Simulation summary

According to r2SCAN meta-GGA, KLiZnH4 (space group P63) has a nearest neighbours (Zn–H) of 1.63 Å, a nearest neighbours (Li–H) of 1.83 Å and a nearest neighbours (K–H) of 2.80 Å.
At the r2SCAN meta-GGA level, Y3ZrIr8 (space group R3m) shows a nearest neighbours (Ir–Ir) of 2.63 Å, a nearest neighbours (Y–Ir) of 3.07 Å and a nearest neighbours (Zr–Ir) of 3.08 Å.
According to r²SCAN+U, NaCaMoF6 (space group P-31c) has a nearest neighbours (Mo–F) of 2.07 Å, a nearest neighbours (Ca–F) of 2.26 Å and a nearest neighbours (Na–F) of 2.34 Å.
At the r2SCAN meta-GGA level, Sr3Zn2Ga3 (space group Cmcm) shows a nearest neighbours (Ga–Ga) of 2.63 Å, a nearest neighbours (Zn–Ga) of 2.65 Å, a nearest neighbours (Sr–Zn) of 3.22 Å and a nearest neighbours (Sr–Ga) of 3.23 Å.
At the r²SCAN+rVV10 level, CsCeTeCl2 (space group Cmcm) shows a nearest neighbours (Ce–Cl) of 2.72 Å, a nearest neighbours (Ce–Te) of 3.23 Å and a nearest neighbours (Cs–Cl) of 3.39 Å.
At the r2SCAN meta-GGA level, Eu3NpO7 (space group P-1) shows a nearest neighbours (Np–O) of 1.96 Å and a nearest neighbours (Eu–O) of 2.24 Å.
According to r²SCAN+rVV10, CaLuCuTe3 (space group P21/m) has a nearest neighbours (Cu–Te) of 2.66 Å, a nearest neighbours (Lu–Te) of 2.96 Å and a nearest neighbours (Ca–Te) of 3.17 Å.
According to r2SCAN meta-GGA, Sc2CoPt9 (space group P4/mmm) has a nearest neighbours (Co–Pt) of 2.74 Å, a nearest neighbours (Pt–Pt) of 2.74 Å and a nearest neighbours (Sc–Pt) of 2.79 Å.
At the r²SCAN+U+rVV10 level, CaMnCl4 (space group P2/m) shows a nearest neighbours (Mn–Cl) of 2.55 Å and a nearest neighbours (Ca–Cl) of 2.71 Å.
According to r²SCAN+rVV10, CsNa3Pb4Br12 (space group Im-3) has a nearest neighbours (Na–Br) of 2.89 Å, a nearest neighbours (Pb–Br) of 3.00 Å and a nearest neighbours (Cs–Br) of 3.99 Å.
At the r2SCAN meta-GGA level, Ca2Pd2Al (space group C2/c) shows a nearest neighbours (Pd–Al) of 2.51 Å and a nearest neighbours (Ca–Pd) of 3.07 Å.
According to r²SCAN+rVV10, Cs4GaCl5 (space group I4) has a nearest neighbours (Ga–Cl) of 2.45 Å and a nearest neighbours (Cs–Cl) of 3.40 Å.
At the r2SCAN meta-GGA level, Ni2CoSi (space group P4/mmm) shows a nearest neighbours (Co–Si) of 2.43 Å and a nearest neighbours (Ni–Ni) of 2.43 Å.
At the r²SCAN+rVV10 level, NiPdTe6 (space group R-3) shows a nearest neighbours (Ni–Te) of 2.58 Å and a nearest neighbours (Pd–Te) of 2.71 Å.
At the r2SCAN meta-GGA level, Ni2SeS (space group I-42d) shows a nearest neighbours (Ni–S) of 2.15 Å and a nearest neighbours (Ni–Se) of 2.31 Å.
According to r2SCAN meta-GGA, MgHfCo2 (space group P4/mmm) has a nearest neighbours (Hf–Co) of 2.67 Å and a nearest neighbours (Mg–Co) of 2.67 Å.